DFT results

crystal, space group, theory, average distance from the Lu site to the atoms in its nearest-neighbour shell [Å]
Lu₂GaAlO₆, "Cm, monoclinic", DFT (r2SCAN), 2.220
Lu₂GaAlS₅O, "Cm, monoclinic", DFT-PBEsol, 2.568